Calculated properties

r²SCAN on HSE06 geometries predicts that a Mg–Sn defect pair (Mg$_{In}$–Sn$_{In}$) in bixbyite indium oxide [No. 206] (charge +1, spin 1/2, on the In site with 6 O at a mean 2.18 Å and the In site with 6 O at a mean 2.19 Å, about C1 symmetry, nucleus: In with 6 O at 2.16 to 2.29 Å, 2.29 Å from the atom with the most spin) (remark: the isotropic part lacks core polarization) has a ¹¹⁵In isotropic hyperfine constant of -59.6 MHz and a ¹¹⁵In anisotropic HF coupling A$_{aniso}$ (A∥ = A$_{iso}$ + 2A_aniso) of -2.07 MHz.